{"formula": "Cu(100) (clean surface)", "case": "ordered monolayer of the phosphonic acid C6H7O3P (R-PO(OH)2 → RPO3H* + ½ H2, R = phenyl)", "xc": "BEEF-vdW on rev-vdW-DF2 geometries", "remark": "this kind of calculation missed its lab check; at one density or more, a proton has passed between the heads, so the equation gives their average form", "surface coverage that minimizes the energy per molecule (out of 3.94, 4.51 and 5.26) [molecules/nm²]": 3.94}